Relaxed structures from a DFT study of Al(CH3CH(CH2)CH3)(dmap) adsorbed on Al/Cu-terminated θ-CuAl2(101)

They can include metastable forms and reference structures, such as a clean host or a free molecule. Learned potentials proposed many of the starting structures, and made any amorphous part.

A slab (Al65C9Cu32H21NO), relaxed in rev-vdW-DF2 with the first 40 atoms held:
129
Lattice="14.366 0 0 -5.9777 13.0633 0 0 0 25" pbc="T T F"
Al 4.841 0.175 6
Al 9.481 1.808 6
Al -0.245 3.441 6
Al 4.395 5.074 6
Al 9.035 6.707 6
Al -0.691 8.339 6
Al 3.949 9.972 6
Al 8.589 11.605 6
Cu 0.677 1.055 6.348
Cu 5.317 2.688 6.348
Cu 9.958 4.321 6.348
Cu 0.232 5.954 6.348
Cu 4.872 7.587 6.348
Cu 9.512 9.22 6.348
Cu -0.214 10.852 6.348
Cu 4.426 12.485 6.348
Al 12.49 0.901 6.696
Al 2.764 2.534 6.696
Al 7.404 4.167 6.696
Al -2.322 5.8 6.696
Al 2.318 7.433 6.696
Al 6.958 9.066 6.696
Al -2.768 10.699 6.696
Al 1.872 12.332 6.696
Al 7.045 1.556 7.896
Al 11.685 3.189 7.896
Al 1.959 4.822 7.896
Al 6.599 6.455 7.896
Al -3.127 8.088 7.896
Al 1.513 9.721 7.896
Al 6.153 11.353 7.896
Al -3.573 12.986 7.896
Cu 4.492 1.402 8.244
Cu 9.132 3.035 8.244
Cu -0.594 4.668 8.244
Cu 4.046 6.301 8.244
Cu 8.686 7.934 8.244
Cu -1.04 9.567 8.244
Cu 3.6 11.2 8.244
Cu 8.24 12.833 8.244
Al 10.041 0.651 8.582
Al 0.297 2.275 8.584
Al 4.949 3.909 8.588
Al 9.594 5.54 8.583
Al -0.138 7.163 8.596
Al 4.508 8.819 8.566
Al 9.138 10.438 8.586
Al -0.581 12.077 8.591
Al 2.738 2.475 9.74
Al 2.298 7.41 9.749
Al 12.471 0.848 9.776
Al 7.392 4.11 9.765
Al -2.347 5.744 9.764
Al 6.941 9.014 9.762
Al -2.792 10.653 9.752
Al 1.865 12.302 9.752
Cu 3.628 0.092 10.142
Cu 7.839 6.619 10.143
Cu -1.903 8.261 10.145
Cu 2.735 9.915 10.127
Cu 7.377 11.524 10.145
Cu 8.281 1.724 10.156
Cu -1.453 3.361 10.15
Cu 3.195 5.016 10.187
Al 5.74 1.483 10.499
Al 10.363 3.156 10.51
Al 0.634 4.788 10.522
Al 5.306 6.404 10.501
Al 9.91 8.047 10.501
Al 0.177 9.712 10.476
Al 4.824 11.335 10.509
Al -4.905 12.951 10.51
Al 4.449 8.736 11.546
Al 0.236 2.214 11.64
Al 4.906 3.809 11.582
Al -0.174 7.122 11.585
Al 9.054 10.372 11.648
Al 9.964 0.582 11.659
Al 9.529 5.482 11.652
Al -0.68 12.019 11.664
Cu 12.073 1.976 12.043
Cu 2.356 3.587 11.984
Cu 7 5.234 12.039
Cu -2.72 6.877 12.034
Cu 1.912 8.562 11.992
Cu 6.53 10.139 12.034
Cu -3.204 11.774 12.033
Cu 7.438 0.328 12.05
Al 2.753 1.205 12.345
Al 6.989 7.748 12.331
Al -2.811 9.379 12.308
Al 1.816 10.994 12.34
Al 7.4 2.834 12.352
Al 12.04 4.48 12.352
Al 2.399 6.137 12.392
Al 6.498 12.64 12.356
H -0.961 9.703 14.233
H 4.925 5.096 14.292
O 2.489 6.469 14.256
Al 1.76 8.231 14.331
H 4.522 9.787 14.276
H 4.864 7.551 14.644
H 3.602 4.072 14.924
H -0.476 7.371 14.984
C 4.231 4.948 15.136
C -0.804 9.481 15.312
C 4.136 9.865 15.302
C 3.38 6.178 15.364
C 0.087 8.232 15.4
H 3.481 10.745 15.37
C 4.232 7.434 15.54
H -2.682 8.379 15.467
H 0.823 10.945 15.451
N 3.361 8.645 15.651
H -2.837 10.119 15.817
H -0.784 11.611 15.793
C -2.182 9.241 15.935
C -0.15 10.72 15.924
H 4.833 4.737 16.033
H 4.986 9.988 15.995
H 2.733 6.019 16.247
H 4.891 7.363 16.424
H 0.252 7.978 16.465
C 2.875 8.788 17.047
H -2.083 9.029 17.013
H 0.013 10.582 17.007
H 2.181 9.634 17.107
H 2.346 7.882 17.363
H 3.731 8.965 17.719

A slab (Al65C9Cu32H21NO), relaxed in rev-vdW-DF2 with the first 40 atoms held:
129
Lattice="14.366 0 0 -5.9777 13.0633 0 0 0 25" pbc="T T F"
Al 4.841 0.175 6
Al 9.481 1.808 6
Al -0.245 3.441 6
Al 4.395 5.074 6
Al 9.035 6.707 6
Al -0.691 8.339 6
Al 3.949 9.972 6
Al 8.589 11.605 6
Cu 0.677 1.055 6.348
Cu 5.317 2.688 6.348
Cu 9.958 4.321 6.348
Cu 0.232 5.954 6.348
Cu 4.872 7.587 6.348
Cu 9.512 9.22 6.348
Cu -0.214 10.852 6.348
Cu 4.426 12.485 6.348
Al 12.49 0.901 6.696
Al 2.764 2.534 6.696
Al 7.404 4.167 6.696
Al -2.322 5.8 6.696
Al 2.318 7.433 6.696
Al 6.958 9.066 6.696
Al -2.768 10.699 6.696
Al 1.872 12.332 6.696
Al 7.045 1.556 7.896
Al 11.685 3.189 7.896
Al 1.959 4.822 7.896
Al 6.599 6.455 7.896
Al -3.127 8.088 7.896
Al 1.513 9.721 7.896
Al 6.153 11.353 7.896
Al -3.573 12.986 7.896
Cu 4.492 1.402 8.244
Cu 9.132 3.035 8.244
Cu -0.594 4.668 8.244
Cu 4.046 6.301 8.244
Cu 8.686 7.934 8.244
Cu -1.04 9.567 8.244
Cu 3.6 11.2 8.244
Cu 8.24 12.833 8.244
Al 10.035 0.645 8.589
Al 0.313 2.284 8.584
Al 4.931 3.905 8.582
Al 9.589 5.54 8.596
Al -0.132 7.173 8.582
Al 4.512 8.799 8.596
Al 9.15 10.452 8.566
Al -0.585 12.072 8.585
Al 12.479 0.873 9.748
Al 7.379 4.09 9.724
Al -2.787 10.655 9.745
Al 2.743 2.477 9.775
Al -2.335 5.746 9.77
Al 2.292 7.374 9.766
Al 6.95 9.055 9.751
Al 1.85 12.281 9.755
Cu 3.631 0.093 10.144
Cu 8.275 1.716 10.142
Cu 3.178 4.987 10.15
Cu -1.889 8.248 10.134
Cu 2.737 9.894 10.141
Cu 7.377 11.547 10.131
Cu -1.45 3.36 10.156
Cu 7.833 6.639 10.18
Al 5.72 1.503 10.504
Al 10.365 3.141 10.51
Al 0.632 4.786 10.51
Al 5.258 6.391 10.508
Al 9.94 8.047 10.509
Al 0.184 9.677 10.499
Al 4.831 11.345 10.488
Al -4.9 12.973 10.505
Al 9.105 10.386 11.547
Al 4.865 3.819 11.635
Al 9.531 5.468 11.643
Al 4.446 8.763 11.567
Al -0.67 11.998 11.649
Al 9.955 0.588 11.661
Al 0.231 2.212 11.661
Al -0.205 7.114 11.654
Cu 7.424 0.327 12.033
Cu 12.072 1.971 12.048
Cu 2.339 3.605 12.046
Cu 6.994 5.171 11.953
Cu -2.733 6.88 12.047
Cu 1.913 8.505 12.034
Cu 6.576 10.195 12.025
Cu -3.191 11.78 12.032
Al 7.394 2.809 12.343
Al 6.916 7.726 12.294
Al -2.674 9.402 12.299
Al 1.834 10.999 12.319
Al 6.518 12.647 12.339
Al 2.749 1.209 12.359
Al 12.039 4.478 12.353
Al 2.298 6.106 12.355
O 6.874 7.878 14.158
H 3.781 11.371 14.237
H 9.417 9.063 14.315
Al 6.387 9.705 14.343
H 9.42 10.801 14.688
H 8.651 7.022 14.798
H 6.929 5.256 14.896
H 4.113 9.034 15.104
C 9.298 9.799 15.121
C 7.654 7.263 15.213
C 3.936 11.179 15.322
H 5.662 12.529 15.392
C 4.744 9.879 15.45
H 1.988 10.217 15.538
H 10.089 0.253 15.737
C 6.988 5.994 15.709
N 7.955 9.682 15.737
H 1.959 11.976 15.822
H -4.283 9.631 15.879
C 4.685 12.388 15.884
C 2.553 11.059 15.967
H 5.968 6.21 16.062
C 7.771 8.319 16.317
H 7.932 11.706 16.341
H 7.568 5.551 16.534
H 4.929 9.675 16.525
C 7.826 10.712 16.795
H 6.838 8.337 16.902
H 8.607 8.081 16.999
H 4.86 12.269 16.968
H 2.651 10.881 17.052
H 6.84 10.638 17.268
H 8.614 10.578 17.555

A slab (Al65C9Cu32H21NO), relaxed in rev-vdW-DF2 with the first 40 atoms held:
129
Lattice="14.366 0 0 -5.9777 13.0633 0 0 0 25" pbc="T T F"
Al 4.841 0.175 6
Al 9.481 1.808 6
Al -0.245 3.441 6
Al 4.395 5.074 6
Al 9.035 6.707 6
Al -0.691 8.339 6
Al 3.949 9.972 6
Al 8.589 11.605 6
Cu 0.677 1.055 6.348
Cu 5.317 2.688 6.348
Cu 9.958 4.321 6.348
Cu 0.232 5.954 6.348
Cu 4.872 7.587 6.348
Cu 9.512 9.22 6.348
Cu -0.214 10.852 6.348
Cu 4.426 12.485 6.348
Al 12.49 0.901 6.696
Al 2.764 2.534 6.696
Al 7.404 4.167 6.696
Al -2.322 5.8 6.696
Al 2.318 7.433 6.696
Al 6.958 9.066 6.696
Al -2.768 10.699 6.696
Al 1.872 12.332 6.696
Al 7.045 1.556 7.896
Al 11.685 3.189 7.896
Al 1.959 4.822 7.896
Al 6.599 6.455 7.896
Al -3.127 8.088 7.896
Al 1.513 9.721 7.896
Al 6.153 11.353 7.896
Al -3.573 12.986 7.896
Cu 4.492 1.402 8.244
Cu 9.132 3.035 8.244
Cu -0.594 4.668 8.244
Cu 4.046 6.301 8.244
Cu 8.686 7.934 8.244
Cu -1.04 9.567 8.244
Cu 3.6 11.2 8.244
Cu 8.24 12.833 8.244
Al 10.039 0.642 8.583
Al 0.315 2.266 8.599
Al 4.959 3.921 8.566
Al 9.588 5.539 8.588
Al -0.139 7.177 8.589
Al 4.508 8.816 8.582
Al 9.125 10.437 8.582
Al -0.582 12.072 8.593
Al 2.754 2.529 9.741
Al 2.306 7.407 9.746
Al -2.794 10.622 9.725
Al 12.464 0.843 9.767
Al 7.387 4.118 9.755
Al -2.343 5.748 9.759
Al 6.937 9.008 9.775
Al 1.86 12.278 9.77
Cu 8.283 1.719 10.141
Cu -1.454 3.361 10.144
Cu 3.183 5.019 10.127
Cu 7.826 6.624 10.144
Cu -1.899 8.249 10.144
Cu 3.64 0.103 10.173
Cu 2.745 9.892 10.156
Cu 7.373 11.519 10.15
Al 5.746 1.508 10.503
Al 10.36 3.146 10.503
Al 0.633 4.816 10.485
Al 5.273 6.437 10.506
Al 9.913 8.037 10.507
Al 0.196 9.667 10.506
Al 4.826 11.319 10.51
Al -4.913 12.926 10.511
Al 4.9 3.846 11.547
Al 0.264 2.232 11.581
Al 9.505 5.467 11.65
Al 9.059 10.354 11.636
Al -0.641 11.99 11.629
Al 9.968 0.583 11.655
Al -0.222 7.121 11.665
Al 4.425 8.742 11.659
Cu 7.436 0.344 12.048
Cu 12.091 1.974 12.036
Cu 2.374 3.676 12.019
Cu 6.98 5.244 12.031
Cu -2.748 6.862 12.037
Cu 1.898 8.504 12.048
Cu 6.532 10.135 12.044
Cu -3.181 11.708 11.956
Al 2.777 1.22 12.255
Al 7.456 2.858 12.318
Al 12.015 4.47 12.328
Al 2.308 6.119 12.335
Al 6.942 7.739 12.359
Al -2.779 9.347 12.35
Al 1.866 11.008 12.354
Al 6.494 12.637 12.356
O 2.912 1.37 14.109
Al 2.318 3.158 14.345
H 5.112 4.583 14.318
H -0.242 4.861 14.305
H 4.617 0.221 14.399
H 5.427 2.357 14.463
C 3.959 0.89 14.988
H 0.025 2.471 15.029
C 4.807 2.12 15.344
C 0.669 3.274 15.443
C -0.098 4.605 15.377
C 4.785 4.562 15.367
H 12.29 3.696 15.54
H 1.674 5.888 15.522
N 3.979 3.337 15.629
H 4.17 5.45 15.566
H -3.068 12.222 15.7
H -2.051 5.438 15.914
H 0.154 6.71 15.921
C -1.486 4.497 16.014
H 5.675 4.579 16.018
C 0.692 5.753 16.01
C 3.342 0.08 16.117
H 5.487 1.918 16.19
H 0.831 3 16.503
H 2.534 0.624 16.624
H -1.871 12.862 16.857
C 3.565 3.371 17.057
H -1.399 4.26 17.088
H 0.863 5.562 17.084
H 2.953 4.263 17.235
H 2.976 2.485 17.311
H 4.462 3.408 17.698

A slab (Al65C9Cu32H21NO), relaxed in rev-vdW-DF2 with the first 40 atoms held:
129
Lattice="14.366 0 0 -5.9777 13.0633 0 0 0 25" pbc="T T F"
Al 4.841 0.175 6
Al 9.481 1.808 6
Al -0.245 3.441 6
Al 4.395 5.074 6
Al 9.035 6.707 6
Al -0.691 8.339 6
Al 3.949 9.972 6
Al 8.589 11.605 6
Cu 0.677 1.055 6.348
Cu 5.317 2.688 6.348
Cu 9.958 4.321 6.348
Cu 0.232 5.954 6.348
Cu 4.872 7.587 6.348
Cu 9.512 9.22 6.348
Cu -0.214 10.852 6.348
Cu 4.426 12.485 6.348
Al 12.49 0.901 6.696
Al 2.764 2.534 6.696
Al 7.404 4.167 6.696
Al -2.322 5.8 6.696
Al 2.318 7.433 6.696
Al 6.958 9.066 6.696
Al -2.768 10.699 6.696
Al 1.872 12.332 6.696
Al 7.045 1.556 7.896
Al 11.685 3.189 7.896
Al 1.959 4.822 7.896
Al 6.599 6.455 7.896
Al -3.127 8.088 7.896
Al 1.513 9.721 7.896
Al 6.153 11.353 7.896
Al -3.573 12.986 7.896
Cu 4.492 1.402 8.244
Cu 9.132 3.035 8.244
Cu -0.594 4.668 8.244
Cu 4.046 6.301 8.244
Cu 8.686 7.934 8.244
Cu -1.04 9.567 8.244
Cu 3.6 11.2 8.244
Cu 8.24 12.833 8.244
Al 10.036 0.641 8.594
Al 0.313 2.275 8.583
Al 4.954 3.898 8.599
Al 9.598 5.554 8.567
Al -0.139 7.172 8.587
Al 4.501 8.81 8.589
Al 9.148 10.449 8.583
Al -0.599 12.07 8.582
Al 7.393 4.162 9.742
Al 6.946 9.041 9.746
Al 1.846 12.258 9.728
Al 12.477 0.848 9.771
Al 2.737 2.476 9.767
Al -2.34 5.752 9.755
Al 2.297 7.382 9.759
Al -2.789 10.642 9.776
Cu -1.444 3.353 10.141
Cu 3.186 4.994 10.145
Cu 7.822 6.653 10.126
Cu -1.901 8.257 10.144
Cu 2.74 9.884 10.144
Cu 3.625 0.09 10.15
Cu 8.28 1.737 10.173
Cu 7.385 11.526 10.156
Al 5.706 1.499 10.512
Al 10.385 3.142 10.504
Al 0.633 4.779 10.502
Al 5.27 6.451 10.484
Al 9.912 8.071 10.506
Al 0.186 9.672 10.508
Al 4.835 11.302 10.506
Al -4.899 12.953 10.51
Al 9.538 5.48 11.546
Al 9.976 0.56 11.631
Al 4.905 3.864 11.583
Al -0.223 7.101 11.65
Al -0.666 11.99 11.636
Al 0.242 2.216 11.654
Al 4.415 8.757 11.666
Al 9.065 10.376 11.659
Cu 7.437 0.284 11.961
Cu 12.076 1.978 12.049
Cu 2.365 3.607 12.036
Cu 7.008 5.312 12.015
Cu -2.748 6.878 12.031
Cu 1.89 8.497 12.037
Cu 6.538 10.138 12.048
Cu -3.193 11.77 12.044
Al 7.43 2.858 12.263
Al 12.096 4.493 12.318
Al 2.285 6.104 12.326
Al 6.941 7.752 12.334
Al 1.861 10.983 12.35
Al 2.747 1.208 12.355
Al -2.784 9.373 12.358
Al 6.505 12.642 12.355
O 7.587 3.034 14.115
Al 6.949 4.809 14.343
H 9.7 6.317 14.314
H 4.342 6.438 14.285
H 9.334 1.946 14.389
H 10.077 4.103 14.458
C 8.657 2.589 14.985
H 4.674 4.067 15.034
C 9.466 3.847 15.338
C 5.297 4.891 15.44
C 4.495 6.2 15.36
C 9.371 6.287 15.362
H 2.543 5.242 15.541
H 6.233 7.532 15.483
N 8.601 5.038 15.624
H 8.729 7.156 15.56
H 7.674 0.822 15.703
H 2.523 6.988 15.893
H 4.693 8.318 15.874
C 3.112 6.064 16.003
H 10.258 6.332 16.016
C 5.256 7.377 15.975
C 8.079 1.756 16.117
H 10.152 3.667 16.184
H 5.465 4.631 16.503
H 7.258 2.272 16.634
H 8.86 1.5 16.849
C 8.186 5.059 17.052
H 3.209 5.844 17.08
H 5.435 7.206 17.051
H 7.549 5.934 17.23
H 7.622 4.157 17.304
H 9.08 5.121 17.694
